| Crystal | Symmetry | Case | Functional | Result |
|---|---|---|---|---|
| Li2Zr3N4 | R-3m | spin-orbit: if heavy | r2SCAN | logarithmic mean energy of the phonons that couple in r2SCAN, with any correction for spin-orbit coupling 24.8 meV; London penetration depth without defects in r2SCAN, with any correction for spin-orbit coupling 67 nm; coherence length without defects in r2SCAN, with any correction for spin-orbit coupling 20 nm; spread of the superconducting gap over the Fermi surface in r2SCAN, with any correction for spin-orbit coupling 48 %; product of λ and the phonons' mean square energy in r2SCAN, with any correction for spin-orbit coupling 1260 meV² |
| hexagonal SrCa3ZnSi7 | P-6m2, #187 | spin-orbit: if heavy | r2SCAN | logarithmic mean energy of the phonons that couple in r2SCAN, with any correction for spin-orbit coupling 11.5 meV; London penetration depth without defects in r2SCAN, with any correction for spin-orbit coupling 76 nm; coherence length without defects in r2SCAN, with any correction for spin-orbit coupling 22 nm; spread of the superconducting gap over the Fermi surface in r2SCAN, with any correction for spin-orbit coupling 55 %; product of λ and the phonons' mean square energy in r2SCAN, with any correction for spin-orbit coupling 497 meV² |
| ZrNbC2 | R-3m | spin-orbit: if heavy | r2SCAN | logarithmic mean energy of the phonons that couple in r2SCAN, with any correction for spin-orbit coupling 32.3 meV; London penetration depth without defects in r2SCAN, with any correction for spin-orbit coupling 44 nm; coherence length without defects in r2SCAN, with any correction for spin-orbit coupling 91 nm; spread of the superconducting gap over the Fermi surface in r2SCAN, with any correction for spin-orbit coupling 33 %; product of λ and the phonons' mean square energy in r2SCAN, with any correction for spin-orbit coupling 1278 meV² |
| LiNb2Pd | P4/nmm | spin-orbit: if heavy | r2SCAN | logarithmic mean energy of the phonons that couple in r2SCAN, with any correction for spin-orbit coupling 15.6 meV; London penetration depth without defects in r2SCAN, with any correction for spin-orbit coupling 58 nm; coherence length without defects in r2SCAN, with any correction for spin-orbit coupling 76 nm; spread of the superconducting gap over the Fermi surface in r2SCAN, with any correction for spin-orbit coupling 64 %; product of λ and the phonons' mean square energy in r2SCAN, with any correction for spin-orbit coupling 263 meV²; thermodynamic critical field at 0 K 58 mT |
| trigonal LiMg6B2 | P3m1, #156 | spin-orbit: if heavy | r2SCAN | logarithmic mean energy of the phonons that couple in r2SCAN, with any correction for spin-orbit coupling 34.0 meV; product of λ and the phonons' mean square energy in r2SCAN, with any correction for spin-orbit coupling 687 meV² |
| cubic ZrNbAl6 | Fm-3m, #225 | spin-orbit: if heavy | r2SCAN | logarithmic mean energy of the phonons that couple in r2SCAN, with any correction for spin-orbit coupling 22.0 meV; London penetration depth without defects in r2SCAN, with any correction for spin-orbit coupling 43 nm; coherence length without defects in r2SCAN, with any correction for spin-orbit coupling 183 nm; spread of the superconducting gap over the Fermi surface in r2SCAN, with any correction for spin-orbit coupling 64 %; product of λ and the phonons' mean square energy in r2SCAN, with any correction for spin-orbit coupling 370 meV²; depairing current density without defects 29 MA/cm² |
| ZrNbCN | P4/mmm | spin-orbit: if heavy | r2SCAN | logarithmic mean energy of the phonons that couple in r2SCAN, with any correction for spin-orbit coupling 23.2 meV; London penetration depth without defects 42 nm; coherence length without defects in r2SCAN, with any correction for spin-orbit coupling 42 nm; spread of the superconducting gap over the Fermi surface in r2SCAN, with any correction for spin-orbit coupling 75 %; product of λ and the phonons' mean square energy in r2SCAN, with any correction for spin-orbit coupling 1144 meV² |
| cubic Zr3ON3 | I-43m, #217 | spin-orbit: if heavy | r2SCAN | logarithmic mean energy of the phonons that couple in r2SCAN, with any correction for spin-orbit coupling 31.0 meV; London penetration depth without defects in r2SCAN, with any correction for spin-orbit coupling 128 nm; coherence length without defects in r2SCAN, with any correction for spin-orbit coupling 33 nm; spread of the superconducting gap over the Fermi surface in r2SCAN, with any correction for spin-orbit coupling 22 %; product of λ and the phonons' mean square energy in r2SCAN, with any correction for spin-orbit coupling 1143 meV² |
| hexagonal NaC6 | P6/mmm, #191 | spin-orbit: if heavy | r2SCAN | logarithmic mean energy of the phonons that couple in r2SCAN, with any correction for spin-orbit coupling 69.8 meV; London penetration depth without defects in r2SCAN, with any correction for spin-orbit coupling 48 nm; coherence length without defects in r2SCAN, with any correction for spin-orbit coupling 22 nm; spread of the superconducting gap over the Fermi surface in r2SCAN, with any correction for spin-orbit coupling 72 %; product of λ and the phonons' mean square energy in r2SCAN, with any correction for spin-orbit coupling 8377 meV² |
| tetragonal Sc3Rh4Al | P4/mmm, #123 | spin-orbit: if heavy | r2SCAN | logarithmic mean energy of the phonons that couple in r2SCAN, with any correction for spin-orbit coupling 19.2 meV; product of λ and the phonons' mean square energy 52 meV² |
| Ti7N8 | Fm-3m | spin-orbit: if heavy | r2SCAN | logarithmic mean energy of the phonons that couple in r2SCAN, with any correction for spin-orbit coupling 39.2 meV; London penetration depth without defects in r2SCAN, with any correction for spin-orbit coupling 46 nm; coherence length without defects in r2SCAN, with any correction for spin-orbit coupling 151 nm; spread of the superconducting gap over the Fermi surface in r2SCAN, with any correction for spin-orbit coupling 75 %; product of λ and the phonons' mean square energy in r2SCAN, with any correction for spin-orbit coupling 1164 meV² |
| rhombohedral Ca2Rh3In | R-3m, #166 | spin-orbit: if heavy | r2SCAN | logarithmic mean energy of the phonons that couple in r2SCAN, with any correction for spin-orbit coupling 10.6 meV; London penetration depth without defects in r2SCAN, with any correction for spin-orbit coupling 62 nm; coherence length without defects in r2SCAN, with any correction for spin-orbit coupling 448 nm; spread of the superconducting gap over the Fermi surface in r2SCAN, with any correction for spin-orbit coupling 73 %; product of λ and the phonons' mean square energy in r2SCAN, with any correction for spin-orbit coupling 72 meV²; thermodynamic critical field at 0 K 9 mT |
| hexagonal Ba4Al4Ge3Si | P-6m2, #187 | spin-orbit: if heavy | r2SCAN | logarithmic mean energy of the phonons that couple in r2SCAN, with any correction for spin-orbit coupling 5.6 meV; London penetration depth without defects in r2SCAN, with any correction for spin-orbit coupling 102 nm; coherence length without defects in r2SCAN, with any correction for spin-orbit coupling 19 nm; spread of the superconducting gap over the Fermi surface in r2SCAN, with any correction for spin-orbit coupling 23 %; product of λ and the phonons' mean square energy in r2SCAN, with any correction for spin-orbit coupling 167 meV² |
| tetragonal Ti4VC5 | I4/m, #87 | spin-orbit: if heavy | r2SCAN | logarithmic mean energy of the phonons that couple in r2SCAN, with any correction for spin-orbit coupling 39.1 meV; London penetration depth without defects in r2SCAN, with any correction for spin-orbit coupling 56 nm; coherence length without defects in r2SCAN, with any correction for spin-orbit coupling 330 nm; spread of the superconducting gap over the Fermi surface in r2SCAN, with any correction for spin-orbit coupling 60 %; product of λ and the phonons' mean square energy in r2SCAN, with any correction for spin-orbit coupling 1114 meV² |
| hexagonal La2CuSi3 | P-6m2, #187 | spin-orbit: if heavy | r2SCAN | logarithmic mean energy of the phonons that couple in r2SCAN, with any correction for spin-orbit coupling 19.3 meV; London penetration depth without defects in r2SCAN, with any correction for spin-orbit coupling 62 nm; coherence length without defects in r2SCAN, with any correction for spin-orbit coupling 520 nm; spread of the superconducting gap over the Fermi surface in r2SCAN, with any correction for spin-orbit coupling 72 %; product of λ and the phonons' mean square energy in r2SCAN, with any correction for spin-orbit coupling 295 meV² |
| orthorhombic Ti3Ru2RhSiP2 | Amm2, #38 | spin-orbit: if heavy | r2SCAN | logarithmic mean energy of the phonons that couple in r2SCAN, with any correction for spin-orbit coupling 17.6 meV; London penetration depth without defects in r2SCAN, with any correction for spin-orbit coupling 107 nm; coherence length without defects in r2SCAN, with any correction for spin-orbit coupling 43 nm; spread of the superconducting gap over the Fermi surface in r2SCAN, with any correction for spin-orbit coupling 45 %; product of λ and the phonons' mean square energy in r2SCAN, with any correction for spin-orbit coupling 320 meV² |
| Zr5Zn2 | I4/mmm | spin-orbit: if heavy | r2SCAN | logarithmic mean energy of the phonons that couple in r2SCAN, with any correction for spin-orbit coupling 11.7 meV; London penetration depth without defects in r2SCAN, with any correction for spin-orbit coupling 69 nm; coherence length without defects in r2SCAN, with any correction for spin-orbit coupling 55 nm; spread of the superconducting gap over the Fermi surface in r2SCAN, with any correction for spin-orbit coupling 30 %; product of λ and the phonons' mean square energy in r2SCAN, with any correction for spin-orbit coupling 167 meV² |
| tetragonal Ba2AgO4 | I4/mmm, #139 | spin-orbit: if heavy | r2SCAN | logarithmic mean energy of the phonons that couple in r2SCAN, with any correction for spin-orbit coupling 41.8 meV; product of λ and the phonons' mean square energy in r2SCAN, with any correction for spin-orbit coupling 516 meV² |
| hexagonal Mg2NbB6 | P6/mmm, #191 | spin-orbit: if heavy | r2SCAN | logarithmic mean energy of the phonons that couple in r2SCAN, with any correction for spin-orbit coupling 34.4 meV; London penetration depth without defects in r2SCAN, with any correction for spin-orbit coupling 55 nm; coherence length without defects in r2SCAN, with any correction for spin-orbit coupling 1238 nm; spread of the superconducting gap over the Fermi surface in r2SCAN, with any correction for spin-orbit coupling 189 %; product of λ and the phonons' mean square energy in r2SCAN, with any correction for spin-orbit coupling 1146 meV² |
| monoclinic V4Mo2C5 | C2/m, #12 | spin-orbit: if heavy | r2SCAN | logarithmic mean energy of the phonons that couple in r2SCAN, with any correction for spin-orbit coupling 34.4 meV; London penetration depth without defects in r2SCAN, with any correction for spin-orbit coupling 70 nm; coherence length without defects in r2SCAN, with any correction for spin-orbit coupling 167 nm; spread of the superconducting gap over the Fermi surface in r2SCAN, with any correction for spin-orbit coupling 52 %; product of λ and the phonons' mean square energy in r2SCAN, with any correction for spin-orbit coupling 918 meV² |
| ScNb2CN2 | P-3m1 | spin-orbit: if heavy | r2SCAN | logarithmic mean energy of the phonons that couple in r2SCAN, with any correction for spin-orbit coupling 23.6 meV; London penetration depth without defects in r2SCAN, with any correction for spin-orbit coupling 49 nm; coherence length without defects in r2SCAN, with any correction for spin-orbit coupling 46 nm; spread of the superconducting gap over the Fermi surface in r2SCAN, with any correction for spin-orbit coupling 24 %; product of λ and the phonons' mean square energy in r2SCAN, with any correction for spin-orbit coupling 1069 meV² |
| hexagonal NbTcSi | P-62m, #189 | spin-orbit: if heavy | r2SCAN | logarithmic mean energy of the phonons that couple in r2SCAN, with any correction for spin-orbit coupling 20.6 meV; London penetration depth without defects in r2SCAN, with any correction for spin-orbit coupling 98 nm; coherence length without defects in r2SCAN, with any correction for spin-orbit coupling 11 nm; spread of the superconducting gap over the Fermi surface in r2SCAN, with any correction for spin-orbit coupling 46 %; product of λ and the phonons' mean square energy in r2SCAN, with any correction for spin-orbit coupling 516 meV² |
| tetragonal YMg2Si2 | P4/mmm, #123 | spin-orbit: if heavy | r2SCAN | logarithmic mean energy of the phonons that couple in r2SCAN, with any correction for spin-orbit coupling 19.8 meV; product of λ and the phonons' mean square energy in r2SCAN, with any correction for spin-orbit coupling 192 meV² |
| tetragonal Ti4NbN5 | I4/m, #87 | spin-orbit: if heavy | r2SCAN | logarithmic mean energy of the phonons that couple in r2SCAN, with any correction for spin-orbit coupling 28.1 meV; London penetration depth without defects in r2SCAN, with any correction for spin-orbit coupling 41 nm; coherence length without defects in r2SCAN, with any correction for spin-orbit coupling 35 nm; spread of the superconducting gap over the Fermi surface in r2SCAN, with any correction for spin-orbit coupling 75 %; product of λ and the phonons' mean square energy in r2SCAN, with any correction for spin-orbit coupling 1100 meV²; depairing current density without defects 173 MA/cm² |